Simulation summary

formula & space group & functional & result \\
\hline
GePd6Si2 & P-62m, No. 189 & DFT (r2SCAN) & Im ε_inter at ħω = 0.5 eV 12; Im ε_inter at ħω = 0.75 eV 21; Im ε_inter at ħω = 1 eV 16; Im ε_inter at ħω = 1.25 eV 20; Im ε_inter at ħω = 1.5 eV 21; Im ε_inter at ħω = 2 eV 21 \\
AgAlCu & C2/m, No. 12 & DFT (r2SCAN) & optical reflectivity R at 450 nm 62 %; optical reflectivity R at 550 nm 63 %; optical reflectivity R at 633 nm 61 %; optical reflectivity R at 650 nm 60 % \\
As2CaRh & Cmcm, No. 63 & DFT (r2SCAN) & PDOS(EF) of calcium 3d orbitals per eV per atom of Ca 0.18; PDOS(EF) of rhodium 4d orbitals per eV per atom of Rh 0.48; PDOS(EF) of arsenic 4s orbitals per eV per atom of As 0.040; PDOS(EF) of arsenic 4p orbitals per eV per atom of As 0.29 \\
MnRb3S8Sc3 & R-3m, No. 166 & r2SCAN+rVV10 & average partial charge on rubidium by Bader partitioning 0.81 e; average partial charge on manganese by Bader partitioning 1.39 e; average partial charge on scandium by Bader partitioning 1.88 e; average partial charge on sulfur by Bader partitioning -1.18 e \\
CuLaTe2 & P2/m, No. 10 & r2SCAN+rVV10 & computed minimum direct band gap 1.00 eV; computed fundamental gap including spin–orbit effects 0.53 eV \\
Al2BaGeSi & P3m1, No. 156 & DFT (r2SCAN) & Ge 4p PDOS per atom integrated over occupied states 3.5; occupied Ge 4p band center relative to the Fermi level -2.50 eV; Si 3p PDOS per atom integrated over occupied states 3.5; occupied Si 3p band center relative to the Fermi level -2.56 eV \\
Bi3CuNd5 & P6_3/mcm, No. 193 & r2SCAN+rVV10 & principal component of the electric field gradient at the copper site -2.14 ×10²¹ V/m²; ηQ(Cu) 0.00; Cu quadrupolar coupling magnitude 11.4 MHz; maximum copper nuclear quadrupole resonance (NQR) frequency 5.70 MHz; principal component of the electric field gradient at the bismuth site 9.79 ×10²¹ V/m²; ηQ(Bi) 1 \\
La2Pd3AlGe4 & P-4m2 & DFT (r2SCAN) & La 5d PDOS per atom integrated over occupied states 2.1; occupied La 5d band center relative to the Fermi level -2.63 eV; La 4f PDOS per atom integrated over occupied states 0.2; occupied La 4f band center relative to the Fermi level -1.85 eV; Pd 4d PDOS per atom integrated over occupied states 9.2; occupied Pd 4d band center relative to the Fermi level -3.70 eV \\
Ca2Ge3InZn4 & P-4m2, No. 115 & DFT (r2SCAN) & optical reflectivity R at 450 nm 57 %; optical reflectivity R at 550 nm 49 %; optical reflectivity R at 633 nm 50 %; optical reflectivity R at 650 nm 50 % \\
CaMnB2O5 & P21/c & r2SCAN+U & bandgap pressure coefficient αP 4.0 meV/GPa; computed derivative of the band gap with respect to ln V -0.41 eV; computed derivative of the smallest direct gap with respect to ln V -0.47 eV; relative change in magnetic moment per unit volumetric strain, (dM/M)/(dV/V) 0.09; bulk modulus 102 GPa \\
FeLa2Ru3 & R-3m, No. 166 & DFT (r2SCAN) & Fermi-level density of states 0.93 per eV per atom \\
Cl6CsMnPb & P1, No. 1 & r2SCAN+U+rVV10 shifted to the HSE06 gap & refractive index in the long-wavelength limit 1.94; high-frequency dielectric constant 3.77; refractive index at 589 nm 2.04; long-wavelength birefringence 0.194; birefringence at a wavelength of 589 nm 0.404; energy at which direct absorption first reaches 1 per micrometre 1.99 eV \\